Computed values

- Sc2SiP [#63]: r2SCAN+rVV10 compression modulus 102 GPa